- mitscherlichite (K2CuCl4·2H2O): r2SCAN+U average net Bader charge per K atom 0.87 e, average net Bader charge per Cu atom 1.19 e, average net Bader charge per O atom -1.24 e, average net Bader charge per H atom 0.62 e, average net Bader charge per Cl atom -0.74 e
- MnNbPd2 (P4/mmm): r²SCAN average net Bader charge per Nb atom 1.10 e, average net Bader charge per Mn atom 0.48 e, average net Bader charge per Pd atom -0.79 e
- Ni3Rh3Sc2 (Pmmm): r²SCAN average net Bader charge per Sc atom 1.56 e, average net Bader charge per Ni atom -0.28 e, average net Bader charge per Rh atom -0.76 e
- UPCl10 (P-1): r2SCAN+rVV10 average net Bader charge per U atom 2.50 e, average net Bader charge per P atom 3.00 e, average net Bader charge per Cl atom -0.55 e